DFT results

Within r2SCAN+rVV10, C6H14ClGdN10O7 [P-1] is found to have an O–H nearest-neighbor distance of 0.97 angstrom, a N–H nearest-neighbor distance of 1.01 angstrom, a C–H nearest-neighbor distance of 1.09 angstrom, a C–O nearest-neighbor distance of 1.25 angstrom, a d_NN(N–N) of 1.28 angstrom and a C–N nearest-neighbor distance of 1.33 angstrom.
PuBrF [P4/nmm] was studied in r2SCAN+U, where its Pu–F nearest-neighbor distance equals 2.56 angstrom and its Pu–Br nearest-neighbor distance equals 3.18 angstrom.
TaNi2Se3 [P21/m] was studied in r2SCAN+rVV10, where its Ni–Se nearest-neighbor distance equals 2.34 angstrom and its Ta–Se nearest-neighbor distance equals 2.50 angstrom.
Within DFT (r2SCAN), TlMnAuS2 [Cmme] is found to have an Au–S nearest-neighbor distance of 2.33 angstrom, a Mn–S nearest-neighbor distance of 2.41 angstrom and a Tl–S nearest-neighbor distance of 3.31 angstrom.
Within DFT (r2SCAN), Mg5AgSn4 [P4/mmm] is found to have a Mg–Ag nearest-neighbor distance of 2.87 angstrom and a Mg–Sn nearest-neighbor distance of 3.17 angstrom.
Within DFT (r2SCAN), CaSb3F15 [P212121] is found to have a Sb–F nearest-neighbor distance of 1.86 angstrom and a Ca–F nearest-neighbor distance of 2.28 angstrom.
Within DFT (r2SCAN), ScRuIrSn [F-43m] is found to have a Ru–Sn nearest-neighbor distance of 2.76 angstrom, a Sc–Ir nearest-neighbor distance of 2.76 angstrom and a Sc–Ru nearest-neighbor distance of 2.76 angstrom.
CaErAgTe3 [P21/m] was studied in r2SCAN+rVV10, where its Ag–Te nearest-neighbor distance equals 2.78 angstrom, its Er–Te nearest-neighbor distance equals 3.03 angstrom and its Ca–Te nearest-neighbor distance equals 3.21 angstrom.
KAsSeS [Cc] was studied in r2SCAN+rVV10, where its As–S nearest-neighbor distance equals 2.15 angstrom, its As–Se nearest-neighbor distance equals 2.47 angstrom and its K–S nearest-neighbor distance equals 3.11 angstrom.
VPd2Pt6 [C2/m] was studied in DFT (r2SCAN), where its Pd–Pt nearest-neighbor distance equals 2.68 angstrom, its V–Pt nearest-neighbor distance equals 2.69 angstrom and its d_NN(Pt–Pt) equals 2.71 angstrom.
NbV2Ru [P4/mmm] was studied in DFT (r2SCAN), where its Nb–V nearest-neighbor distance equals 2.65 angstrom and its V–Ru nearest-neighbor distance equals 2.65 angstrom.
Within DFT (r2SCAN), LiAg3Pd3O8 [C2/m] is found to have a Pd–O nearest-neighbor distance of 2.00 angstrom, a Li–O nearest-neighbor distance of 2.06 angstrom and an Ag–O nearest-neighbor distance of 2.07 angstrom.
Within r2SCAN+rVV10, K3LiNp2Te6 [C2/m] is found to have a Np–Te nearest-neighbor distance of 3.06 angstrom, a Li–Te nearest-neighbor distance of 3.13 angstrom and a K–Te nearest-neighbor distance of 3.46 angstrom.
Pd5Au4Al4 [I4/m] was studied in DFT (r2SCAN), where its Pd–Al nearest-neighbor distance equals 2.52 angstrom and its Au–Al nearest-neighbor distance equals 2.62 angstrom.
K2Hg3Te2 [C2/m] was studied in r2SCAN+rVV10, where its d_NN(Hg–Hg) equals 2.73 angstrom, its Hg–Te nearest-neighbor distance equals 3.02 angstrom and its K–Hg nearest-neighbor distance equals 3.46 angstrom.
Rb4NaNi3F12 [Im-3m] was studied in r2SCAN+U, where its Ni–F nearest-neighbor distance equals 1.88 angstrom, its Na–F nearest-neighbor distance equals 2.23 angstrom and its Rb–F nearest-neighbor distance equals 2.91 angstrom.
BaCuO2 [P3121] was studied in r2SCAN+U, where its Cu–O nearest-neighbor distance equals 1.87 angstrom and its Ba–O nearest-neighbor distance equals 2.65 angstrom.
Within r2SCAN+rVV10, C3H4EuN4O3 [P21/c] is found to have a N–H nearest-neighbor distance of 1.01 angstrom, a C–N nearest-neighbor distance of 1.19 angstrom, a C–O nearest-neighbor distance of 1.21 angstrom and a Eu–O nearest-neighbor distance of 2.53 angstrom.
Within DFT (r2SCAN), NaO2 [Pbca] is found to have a d_NN(O–O) of 1.34 angstrom and a Na–O nearest-neighbor distance of 2.37 angstrom.
CaPb2O2Br2 [C2/m] was studied in r2SCAN+rVV10, where its Ca–O nearest-neighbor distance equals 2.26 angstrom, its Pb–O nearest-neighbor distance equals 2.28 angstrom and its Ca–Br nearest-neighbor distance equals 2.89 angstrom.
CsNaSbCl6 [P312] was studied in r2SCAN+rVV10, where its Sb–Cl nearest-neighbor distance equals 2.53 angstrom, its Na–Cl nearest-neighbor distance equals 2.76 angstrom and its Cs–Cl nearest-neighbor distance equals 3.43 angstrom.
Within DFT (r2SCAN), Sr2Pt4Al3 [Cmce] is found to have a Pt–Al nearest-neighbor distance of 2.56 angstrom and a Sr–Pt nearest-neighbor distance of 3.02 angstrom.
Within DFT (r2SCAN), ScAg2 [I4/mmm] is found to have a d_NN(Ag–Ag) of 2.91 angstrom and a Sc–Ag nearest-neighbor distance of 2.91 angstrom.
Within DFT (r2SCAN), SrAg6Zn6 [Immm] is found to have a d_NN(Zn–Zn) of 2.58 angstrom, an Ag–Zn nearest-neighbor distance of 2.70 angstrom, a d_NN(Ag–Ag) of 2.76 angstrom and a Sr–Ag nearest-neighbor distance of 3.23 angstrom.